{"compound": "Te2Se", "space_group": "P-3m1, No. 164", "method": "LDA", "average volume per atom [A^3/atom]": 27.0}
{"compound": "PtNi", "space_group": "Pmmn, No. 59", "system": "uniaxial strain ε = +2% along [001]", "method": "EAM (force field)", "average volume per atom [A^3/atom]": 12.7}